At the HISS level, La on Si's site with added H near the interface of nitrided SiO2 on the polar faces of 4H-SiC (2.9 Å into the 4H-SiC from interface 1, the Si face, (0001), of 4H-SiC against nitrided SiO2) (remark: one site in one model; shallow levels aren't counted; a broken-symmetry spin state) shows a stable charge with the Fermi level at the VBM of 4H-SiC of 2 e and a stable charge with the Fermi level at the CBM of 4H-SiC of -1 e.
According to DFT-r2SCAN, the hcp-Ru (21-31) twin boundary (solute: Co) (substituting for Ru, 3.21 solute atoms per nm²) has a shortest Co-Ru distance of 2.29 Å, a Bader charge of the Co solute of 0.15 e and an expansion normal to the boundary, relative to the clean one of -0.08 Å.
According to PBEsol on HSE06 geometries, Al on Si's site next to Be on Si's site in 4H-SiC [P63mc] (4H polytype, charge -1, spin 1, on the hexagonal site of Si and the hexagonal site of Si, about C1 symmetry, nucleus: Si with 4 C at 1.86 to 1.90 Å, 1.86 Å from the atom with the most spin) (remark: the ground state is unsure) has a net spin on the atom (in its Voronoi cell) of 0.010 electrons.
At the DFT-HSE06 level, interstitial O near the Si(001)/HfO2 interface (0.7 Å into the Si from interface 1, the upper (001) face of Si against HfO2, bonded to 2 Hf + 1 Si at charge 0, bonded to 3 Hf at charge -2) (remark: one site in one model; a metastable level; includes a wider rearrangement of the stack; its rebonding leaves an atom further out short of a bond; not converged with the cell's size; its depth differs with its charge; this method missed its lab check) shows a transition level above valence band of Si (-1/-2) of 0.45 eV, a transition level below conduction band of Si (-1/-2) of 0.68 eV, a transition level above valence band of amorphous HfO2 (-1/-2) of 2.66 eV and a transition level below conduction band of amorphous HfO2 (-1/-2) of 2.89 eV.
At the DFT-r2SCAN level, Sc diffusion via vacancies in purple plague [Fm-3m] (on Al's site, paired with a vacancy of Al) shows a Bader charge of Sc (in the lowest state) of 1.63 e, a magnetic moment of Sc (in the lowest state) of 0 μB, a relaxation volume (in the lowest state) of 4.1 Å³, a shortest Sc-Au distance (in the lowest state) of 2.65 Å and a shortest Sc-Al distance (in the lowest state) of 3.02 Å.
According to ωB97M-V//ωB97X-D3(BJ), gaseous CoCp(CO)(OH2) (name: aqua(carbonyl)(cyclopentadienyl)cobalt) (remark: a ground state's spin is unsure; spin-contaminated) has a change in the cation's energy on relaxing from the neutral's geometry of -0.65 eV.
At the DFT-HSE06 level, O-vacancy defect near the interface of an amorphous La2O3 film on amorphous HfO2 (4.5 Å into the amorphous La2O3 from interface 2, at a site bonded to 4 La) (remark: one site in one model; the glass itself may hold the carrier; this method missed its lab check; includes rebonding) shows a vertical level above valence band of amorphous La2O3 (charge +1 to 0) of 4.75 eV, a relaxation energy after the vertical transition (charge +1 to 0) of 0.72 eV, a vertical level above valence band of amorphous La2O3 (charge 0 to +1) of 3.31 eV, a relaxation energy after the vertical transition (charge 0 to +1) of 0.73 eV and a mass-weighted displacement ΔQ between the charge states (+1/0) of 13.0 amu^½ Å.
At the ωB97X-D3(BJ) level, the transition state of the gas-phase ligand exchange Rh(acac)(cod) + SiH2I2 → Rh(cod)I + SiH2IOC(CH3)(CHC(CH3)(O)) (singlet path; acac: acetylacetonate, cod: 1,5-cyclooctadiene) shows a magnitude of the imaginary frequency of 61 cm-1 and a total Hirshfeld charge on the first reactant's atoms of 0.25 e.